DFT (r2SCAN) predicts that ferroelectric orthorhombic HfO₂ (+1.2% shear strain between [100] and [010]) has a lowest optical phonon at the zone centre (negative if imaginary) of 121.5 cm⁻¹, a mean electronic relative permittivity of 4.701 and a long-wavelength refractive index (mean over directions) of 2.168. Measurements on unstrained HfO2 (phase not stated) find an electronic permittivity of 4 (from refractive index squared) and a refractive index of 1.95 (infrared).
GFN1-xTB (tight binding) gives B5N2As2Sb (R3m) a lowest optical phonon at the zone centre (negative if imaginary) of 68.27 cm⁻¹.
hybrid DFT (HSE06) gives ZnMgS₂ (I4̄2d, #122) (+1% uniaxial strain along [110]) a lowest optical phonon at the zone centre (negative if imaginary) of 104.2 cm⁻¹.
DFT (PBEsol) predicts that Al₂Ag₂Se₂TeS (P1, #1) (at 2 GPa) has a volume of 23.4 Å³ per atom.
DFT (r2SCAN) predicts that Bi₃AlIn₂ (Cm, #8) has a volume of 28.8 Å³ per atom.
MS0 gives ScAgMgTe₃ (Cm, #8) a volume of 33.9 Å³ per atom.
r2SCAN+rVV10 gives IrSn2 (Fm-3m) a calculated band gap of 0.00 eV. Experiment gives it a band gap of 0 eV (a metal, no gap).
DFT (PBEsol) predicts that SiGe (P6₃mc, #186) has a volume of 21.2 Å³ per atom.
r2SCAN+rVV10 predicts that PbZrCaSrO₆ (R3, #146) (-1.6% uniaxial strain along [1-100]) has a volume of 13.8 Å³ per atom.
BEEF-vdW gives A15 V₃As a formation energy of -0.43 eV per atom.
hybrid DFT (HSE06) gives Al₂RhRu₂Ti (Cmmm, #65) an elastic Debye temperature of 540.8 K.
rev-vdW-DF2 gives RuFe₅ (Cmmm, #65) a density of states within about 0.2 eV of the Fermi level of 1.036 states/eV per atom, a spin polarisation near the Fermi level of 33.60 % and a largest spin moment on one atom of 2.441 μB.
DFT (r2SCAN) gives YAuZnIn (F-43m) a formation energy of -0.59 eV per atom.
DFT-LDA gives Ta3Mo5 (P-4m2) a density of states within about 0.2 eV of the Fermi level of 0.542 states/eV per atom.
DFT (r2SCAN) predicts that Ga₂CuLiSe₂S₂ (C2, #5) (-1.2% biaxial strain in the (010) plane) has a volume of 20.5 Å³ per atom.
rVV10 predicts that ZrHfSe₃Te (P3m1, #156) (-1% biaxial strain in the (0001) plane) has a volume of 26.9 Å³ per atom.